{"formula": "a free-standing (100) film of 6 cation layers cut from θ (C2/m) Al2O3", "case": "indexed on a 11.8 × 2.9 × 5.6 Å cell, 2×1 cell, with 1 × (O replaced by 2 Cl) on each face per 33 Å² cell", "xc": "r2SCAN+rVV10", "remark": "not checked against measurements", "σ_surf along the 5.81 Å cell vector (tension-positive convention) [N/m]": -1.05, "diagonal component of the surface stress tensor perpendicular to the 5.81 Å lattice vector (tension taken as positive) [N/m]": -2.10, "magnitude of the shear component of the surface stress along the 5.81 Å axis [N/m]": 0.56}